Computed values

Q: What does r2SCAN+rVV10 give for glassy hafnium aluminum oxide (Hf0.51Al0.49O1.755) (remark: a learned potential made the glass; this method failed its lab check; its conductivities tend to be low)?
A: The kAF (T = 600 K) is 1.13 W m-1 K-1.

Task: estimate the r2SCAN+rVV10 result for glassy silicon aluminum oxide (Si0.67Al0.33O1.835) (remark: a learned potential made the glass; this method failed its lab check; its conductivities tend to be low).
Answer: kAF (T = 600 K) 1.11 W m-1 K-1

Q: What does r2SCAN+rVV10 give for glassy Sb-Ge-Te-Se (31 at.% Ge, 27 at.% Te and 5 at.% Se, balance Sb) (remark: a learned potential made the glass; this method failed its lab check; its conductivities tend to be low)?
A: The kAF (T = 600 K) is 0.161 W m-1 K-1.

Q: What does r2SCAN+rVV10 give for glassy hafnium lanthanum zirconium oxide (Hf0.53La0.38Zr0.09O1.81) (remark: a learned potential made the glass; this method failed its lab check; its conductivities tend to be low)?
A: The kAF (T = 600 K) is 0.896 W m-1 K-1.

Q: What does r2SCAN+rVV10 give for glassy lanthanum niobium oxide (La0.59Nb0.41O1.91) (remark: a learned potential made the glass; this method failed its lab check; its conductivities tend to be low)?
A: The kAF (T = 100 K) is 0.387 W m-1 K-1, the kAF (T = 150 K) is 0.506 W m-1 K-1, the kAF (T = 200 K) is 0.590 W m-1 K-1, the kAF (T = 250 K) is 0.650 W m-1 K-1, the kAF (T = 400 K) is 0.745 W m-1 K-1 and the kAF (T = 500 K) is 0.774 W m-1 K-1.

Task: estimate the r2SCAN+rVV10 result for glassy hafnium aluminum oxide (Hf0.78Al0.22O1.89) (remark: a learned potential made the glass; this method failed its lab check; its conductivities tend to be low).
Answer: kAF (T = 100 K) 0.400 W m-1 K-1, kAF (T = 150 K) 0.567 W m-1 K-1, kAF (T = 200 K) 0.700 W m-1 K-1, kAF (T = 250 K) 0.799 W m-1 K-1, kAF (T = 400 K) 0.963 W m-1 K-1 and kAF (T = 500 K) 1.02 W m-1 K-1

Q: What does r2SCAN+rVV10 give for glassy HfAlScON (24.6 at.% Hf, 10.2 at.% Al, 6.1 at.% Sc, 29.5 at.% O and 29.5 at.% N) (remark: a learned potential made the glass; this method failed its lab check; its conductivities tend to be low)?
A: The kAF (T = 600 K) is 0.958 W m-1 K-1.

Q: What does r2SCAN+rVV10 give for amorphous Si75La25 oxide (remark: a learned potential made the glass; this method failed its lab check; its conductivities tend to be low)?
A: The kAF (T = 100 K) is 0.370 W m-1 K-1, the kAF (T = 150 K) is 0.493 W m-1 K-1, the kAF (T = 200 K) is 0.579 W m-1 K-1, the kAF (T = 250 K) is 0.641 W m-1 K-1, the kAF (T = 400 K) is 0.756 W m-1 K-1 and the kAF (T = 500 K) is 0.798 W m-1 K-1.

Task: estimate the r2SCAN+rVV10 result for glassy As-Te-Sb (33 at.% Te and 17 at.% Sb, balance As) (remark: a learned potential made the glass; this method failed its lab check; its conductivities tend to be low).
Answer: kAF (T = 600 K) 0.150 W m-1 K-1

Task: estimate the r2SCAN+rVV10 result for glassy hafnium tantalum lanthanum oxide (Hf0.8Ta0.15La0.05O2.05) (remark: a learned potential made the glass; this method failed its lab check; its conductivities tend to be low).
Answer: kAF (T = 100 K) 0.404 W m-1 K-1, kAF (T = 150 K) 0.554 W m-1 K-1, kAF (T = 200 K) 0.669 W m-1 K-1, kAF (T = 250 K) 0.755 W m-1 K-1, kAF (T = 400 K) 0.895 W m-1 K-1 and kAF (T = 500 K) 0.939 W m-1 K-1

Task: estimate the r2SCAN+rVV10 result for glassy Zr-Si-Hf-O (cation ratio Zr:Si:Hf = 41:33:26) (remark: a learned potential made the glass; this method failed its lab check; its conductivities tend to be low).
Answer: kAF (T = 100 K) 0.375 W m-1 K-1, kAF (T = 150 K) 0.519 W m-1 K-1, kAF (T = 200 K) 0.623 W m-1 K-1, kAF (T = 250 K) 0.698 W m-1 K-1, kAF (T = 400 K) 0.825 W m-1 K-1 and kAF (T = 500 K) 0.867 W m-1 K-1

Task: estimate the r2SCAN+rVV10 result for amorphous Ge15Te50S35 (remark: a learned potential made the glass; the alloy has partly unmixed; this method failed its lab check; its conductivities tend to be low).
Answer: kAF (T = 600 K) 0.145 W m-1 K-1